{"compound": "bare Cu(111) versus methylated amorphous SiO2 (a model of SiOCH), with 2.8 Si-CH3 and 1.4 OH per nm²", "system": "initial uptake of tricarbonyl(2,3-dimethylbutadiene)ruthenium after the inhibitor pyridine (100 Pa; a layer with a one-molecule gap in each cell wherever it stays), precursor at 10 Pa", "method": "transition-state theory on r2SCAN+rVV10 (no better than guessing on published processes)", "remark": "this method missed its lab check on sticking probabilities; first steps on ideal surfaces, not a film's selectivity; one patch of a glass that a learned potential made; the slab may have a lower form; this approach missed its lab check on selectivity; uptake on Cu(111) is rough; uptake on SiOCH may be too low", "log10 of the uptake rate on Cu(111) over that on SiOCH (150 °C)": -8.9}